AM05 gives an Au₆CuIn₂(100) slab [P4₂/mnm, tetragonal] (film thickness 8.8 Å) a workfunction of 4.3 eV. r2SCAN predicts that CdCoO₂ [P4/mmm, tetragonal] has a bulk elastic modulus of 163 GPa. r2SCAN gives La₂AgCu [Pmc2₁, orthorhombic] a ΔE_f of -0.2 eV per atom. PBEsol predicts that a neutral missing aluminum atom in VAl₁₂ [Im3̄, cubic] (Al-rich case, periodic cell with 52 atoms) (remark: doubtful) has a formation enthalpy of 1.6 eV.